Computed values

Formula; Space group; Functional; Heat of formation [eV/atom]
LiNbO3-type zinc metagermanate; R3c; HSE06; -1.61
Cs2AgRhF6; Fm-3m; r2SCAN; -2.28